DFT results

SrTl [Pm-3m], -1.2% (001) biaxial strain / PBE / N(E) within ~0.2 eV of EF: 0.557 states/eV per atom / average band velocity magnitude at EF: 7.767 10⁵ m/s / strain energy Es: 1.626 meV atom⁻¹ / average of the two in-plane principal stresses (tension taken as positive): -0.590 GPa
α-Ti / PBEsol / N(E) within ~0.2 eV of EF: 1.127 states/eV per atom / average band velocity magnitude at EF: 2.695 10⁵ m/s
SnGePb6 [P-42m], -0.75% biaxial strain in the (001) plane / TPSS / N(E) within ~0.2 eV of EF: 0.244 states/eV per atom
LaSr [Pm-3m] / PBEsol / N(E) within ~0.2 eV of EF: 1.724 states/eV per atom / average band velocity magnitude at EF: 2.647 10⁵ m/s / ΔE (vs. Cmmm phase): 55.63 meV atom⁻¹
Ge5Si2Sn [P3m1] / RPBE / N(E) within ~0.2 eV of EF: 0.067 states/eV per atom
B6La [Pm-3m], +1.5% axial strain along [001] at fixed cross-section / optB88-vdW / N(E) within ~0.2 eV of EF: 0.123 states/eV per atom / strain energy Es: 3.239 meV atom⁻¹ / uniaxial stress σ (positive in tension): 6.615 GPa
CdSnTe2 [R-3m], under 3 GPa / r2SCAN+D3(BJ) / N(E) within ~0.2 eV of EF: 0.236 states/eV per atom / average band velocity magnitude at EF: 6.816 10⁵ m/s
Ni2GeSi [P21/m], at 5 GPa / MS2 / N(E) within ~0.2 eV of EF: 0.266 states/eV per atom
HfMo2TaZr2 [Imm2], +3% (001) biaxial strain / PBEsol / N(E) within ~0.2 eV of EF: 1.099 states/eV per atom / strain energy Es: 16.96 meV atom⁻¹ / average of the two in-plane principal stresses (tension taken as positive): 4.579 GPa
NbSe8Ta [P422], -1.5% (001) biaxial strain / PBE / N(E) within ~0.2 eV of EF: 0.259 states/eV per atom / strain energy Es: 5.158 meV atom⁻¹ / average of the two in-plane principal stresses (tension taken as positive): -2.117 GPa
Al3Cd3Y2 [P-6m2] / PBEsol / N(E) within ~0.2 eV of EF: 0.556 states/eV per atom
Bi3Ga2In [P3m1], +2.25% (10-10) biaxial strain / LDA / N(E) within ~0.2 eV of EF: 0.157 states/eV per atom
Co3NiRu [R3m], in the FeCo3Ni lattice / PBEsol / N(E) within ~0.2 eV of EF: 1.202 states/eV per atom / spin polarisation of the electronic states near the Fermi level: -35.12 % / largest local magnetic moment (spin contribution): 1.598 μB
HgPbSeTe [R3m] / PBEsol / N(E) within ~0.2 eV of EF: 0.272 states/eV per atom / average band velocity magnitude at EF: 6.073 10⁵ m/s
AsGa [P63/mmc] / rev-vdW-DF2 (remark: doubtful) / N(E) within ~0.2 eV of EF: 0.183 states/eV per atom
rutile-type CuF2 [P42/mnm] / LDA / N(E) within ~0.2 eV of EF: 1.020 states/eV per atom
double perovskite Sr2FeCoO6 [Fm-3m] / SCAN / N(E) within ~0.2 eV of EF: 0.434 states/eV per atom / spin polarisation of the electronic states near the Fermi level: -68.09 % / largest local magnetic moment (spin contribution): 3.038 μB
BRe3 [Cmcm], -1.6% [100] uniaxial strain / PBE / N(E) within ~0.2 eV of EF: 0.551 states/eV per atom / uniaxial stress σ (positive in tension): -7.238 GPa
CuAsF4 [Cmmm] / PBEsol (remark: doubtful) / N(E) within ~0.2 eV of EF: 0.416 states/eV per atom
ReSSe, nanosheet, in the WSSe lattice / PBE+SOC / N(E) within ~0.2 eV of EF: 1.044 states/eV per atom
Sc2MnSiN4 [P-6m2] / SCAN / N(E) within ~0.2 eV of EF: 0.106 states/eV per atom / spin polarisation of the electronic states near the Fermi level: -19.45 % / largest local magnetic moment (spin contribution): 4.139 μB
MoNTi [R3m] / LDA / N(E) within ~0.2 eV of EF: 0.552 states/eV per atom / average band velocity magnitude at EF: 3.802 10⁵ m/s
GaAl [R-3m] / LDA / N(E) within ~0.2 eV of EF: 0.383 states/eV per atom
Ag3In4Sb [Pm] / r2SCAN / N(E) within ~0.2 eV of EF: 0.344 states/eV per atom